First-principles data

[PBEsol] non-crystalline Ir65N35, melt-quenched (remark: some light atoms bonded to each other; partly a metal with trapped N2 molecules; its elements have begun to separate, so it may depend on the cell's size; not fully relaxed; a learned potential made the glass): characteristic distance from N to its nearest N neighbour = 2.69 Å, typical separation between each N atom and its closest Ir atom = 1.91 Å, characteristic distance from Ir to its nearest Ir neighbour = 2.58 Å
[PBEsol] cubic TaN in No. 225, randomly placed N vacancies, 5.8 per 100 lattice sites, or 12% of the N sites (remark: the perfect host distorts too): typical N–N NN distance = 2.91 Å, typical separation of N from its nearest Ta neighbour = 2.16 Å, typical Ta–Ta NN distance = 2.86 Å
[PBEsol] non-crystalline W54Si36N10, melt-quenched (remark: a learned potential made the glass): characteristic distance from N to its nearest N neighbour = 2.72 Å, typical separation between each N atom and its closest Si atom = 2.76 Å, typical separation between each N atom and its closest W atom = 2.02 Å, characteristic distance from Si to its nearest Si neighbour = 2.51 Å, typical separation between each Si atom and its closest W atom = 2.49 Å, characteristic distance from W to its nearest W neighbour = 2.68 Å
[PBEsol] tetragonal CuAl2 in No. 140, randomly placed interstitial N atoms, 6.2 per 100 lattice sites: typical N–N NN distance = 4.70 Å, typical separation of N from its nearest Cu neighbour = 3.09 Å, typical separation of N from its nearest Al neighbour = 1.88 Å, typical Cu–Cu NN distance = 2.38 Å, typical separation of Cu from its nearest Al neighbour = 2.52 Å, typical Al–Al NN distance = 2.71 Å